[r²SCAN] CsDy₂Cu₃S₅ in Cmcm: distance to the next valence band = 0.04 eV
[r2SCAN+rVV10] C₄H₈AgBF₄S₂ in P1̄: distance to the next valence band = 0.87 eV
[r2SCAN+rVV10] C₉H₁₃NO₄ in Cc: distance to the next valence band = 0.00 eV
[r2SCAN+rVV10] C10H6F2N4 in P-1: distance to the next valence band = 0.00 eV